Simulation summary

1. Si(100) (2×1) reconstructed surface with every dimer atom capped by one H, reaction Si-H* + MoO2Cl2 → Si-Cl* + MoHO2Cl, 1.18 nm² supercell: r2SCAN+rVV10 length of the new Si-Cl bond in the product 2.08 Å
2. Si0.5Ge0.5(100)-2×1 with one Cl saturating the dangling bond of each dimer atom, etch step (*Ge)2SiCl2 + HCl(g) → (*Ge)SiCl3 + *GeH (HCl breaking the Si-Ge back bond; once the site has reacted with 1 Cl2), cleavage of the 2.37 Å bond of the Si initially coordinated by Cl at 2.03 and 2.09 Å and Ge at 2.37 and 2.43 Å, cell area 1.22 nm²: r2SCAN+rVV10 (remark: includes the strain of a crowded layer; one random arrangement of the alloy; other bonds change too) length of the newly formed Si–Cl bond in the product 2.04 Å, length of the newly formed Ge–H bond in the product 1.73 Å